First-principles data

Compound & Space group & System & Theory & Remark & Result \\
\hline
dissociation of SiClN(C(CH₃)(NCH₃))(CH₃)* into SiN(C(CH₃)(NCH₃))(CH₃)* and Cl* on Co/Si-terminated CoSi(100) & - & - & rev-vdW-DF2 & - & Si-Cl bond length in the transition state (breaking bond) 2.92 angstrom; transition-state imaginary-mode wavenumber with immobile slab atoms, sign dropped 63 cm^-1; net Bader charge of the adsorbate at the transition state -0.32 e; zero-point energy contribution to the forward activation barrier -0.01 eV \\
AuCu3-type In₃Y & - & r2SCAN structure & r²SCAN + Boltzmann transport with a constant mean free path & not checked against measurements & transverse orbital magnetoresistance Δρ/ρ at Bλ = 100 T nm (averaged over three axes) 1.6 %; transverse orbital magnetoresistance Δρ/ρ at Bλ = 1000 T nm (averaged over three axes) 37 %; longitudinal orbital MR (three-axis average, field × mean free path = 100 T nm) 1.2 %; longitudinal orbital MR (three-axis average, field × mean free path = 1000 T nm) 22 % \\
gaseous SiH2F & - & name: fluorosilyl radical & ωB97M-V//ωB97X-D3(BJ) & - & contribution of silicon 3p atomic orbitals to the molecular orbital that loses an electron on vertical ionization 64 %; contribution of silicon 3s atomic orbitals to the molecular orbital that loses an electron on vertical ionization 14 %; contribution of hydrogen 1s atomic orbitals to the molecular orbital that loses an electron on vertical ionization 10 %; contribution of fluorine 2p atomic orbitals to the molecular orbital that loses an electron on vertical ionization 7 %; proportion of the orbital vacated on vertical ionisation lying outside the occupied shells of the free atoms 5 %; r_rms (ionized orbital, vertical ionization) 1.5 angstrom \\
cubic copper (Cu) & No. 225 & under a constant hydrostatic tension of 2 GPa, in tension along [100], other stresses relaxed, stress and strain counted from the hydrostatic state & r2SCAN & past the first instability in r2SCAN & effective elastic modulus of the slowest sound wave at tensile strain ε = 12.5% -6.6 GPa; effective elastic modulus of the slowest sound wave at tensile strain ε = 15% -11.0 GPa; effective elastic modulus of the slowest sound wave at tensile strain ε = 22.5% -21.2 GPa; effective elastic modulus of the slowest sound wave at tensile strain ε = 30% -26.1 GPa \\
gas-phase reaction e + NbO(OH)₃ → Nb(OH)₃ + O⁺ + 2e & - & - & B2GP-PLYP-D3(BJ)//ωB97X-D3(BJ) & not checked against measurements; a ground state's spin is unsure & 0 K thermochemical threshold energy 21.66 eV \\
low-density amorphous structure of InGaZnO₄ at 5.24 grams per cubic centimetre & - & Zn atom (bonded to 4 O; 3.16 Å from the defect) at interstitial H (charge -1; as H on metal; nearest metals Ga at 1.6 Å, Zn at 3.1 Å, Zn at 3.2 Å, Ga at 3.2 Å and Zn at 3.3 Å) & HSE06 on r²SCAN geometries & such values missed their lab check; a learned potential made the glass; usually not the lowest form at this charge & ⁶⁷Zn quadrupolar coupling constant C_Q 23.1 MHz \\
epitaxial Ru strained to the in-plane lattice of Mo(110) & - & - & RPBE & the same calculation in r2SCAN+rVV10 missed its lab check on wetting & layer 1 addition energy per atom, relative to the equilibrium bulk metal (negative: wets) -0.07 eV; ΔE per atom for adding monolayer 2 from unstrained bulk metal 0.51 eV; ΔE per atom for adding monolayer 3 from unstrained bulk metal 0.29 eV; γ(1 ML/substrate) − γ(bare substrate), with μ_metal = E_bulk -0.16 J/m²; binding energy per atom of the first monolayer relative to free atoms (positive = bound) 6.05 eV; first-monolayer subsurface energy relative to the surface overlayer, per atom (negative if burial is favoured) 0.50 eV \\
water-induced Si–H scission in SiF₃-H under aqueous conditions & - & 3 further explicit waters, in pure water, associative path & ωB97M-V/SMD//B3LYP-D4 & this method missed its lab check; no saddle was found, so a constrained structure stands in for it & electronic energy change from the separated reactants to the first transition state (forming the Si-O bond) -14.3 kJ mol⁻¹ \\
orthorhombic Ru₂Si & No. 62 & point defect Nᵢ & r2SCAN & not checked against measurements & ΔE_f relative to the most stable N site (Ru-rich limit set by E_f = 0 for a native defect) 0.00 eV; ΔE_f relative to the most stable N site (Si-rich limit set by E_f = 0 for a native defect) 0.00 eV; relative formation energy of N (most stable site = 0) at chemical potentials midway between the two limits 0.00 eV \\
adsorbed TiBr₄ on alpha-quartz SiO₂(0001), 9.7 geminal SiOH/nm² & - & coverage 0.70 per nm², intact & RPBE-D3//r²SCAN+rVV10 & the same calculation in r2SCAN+rVV10 missed its lab check & adsorption energy (negative if bound) -0.48 eV \\
gallium antimonide (GaSb) & - & point defect H_Sb & r²SCAN+rVV10 with HSE06 band edges & a charge may not be stable; a further charge may be stable & highest stable charge state 2 e \\
Ta at the coincidence interface of Cu(111) with Ru(0001) & - & one solute atom per 0.72 nm², matched at 13:12 surface cells, rotated by 16.1°, Ru strained by -2.7% and -2.7% & RPBE & the same calculation in r2SCAN missed its lab check; an idealized interface, with no sites tried inside the Ru; the conductor would break within itself first & change in ideal work of separation per segregant atom, Rice-Wang thermodynamic model, segregant on the Ru fracture surface (negative if embrittling) 0.78 eV \\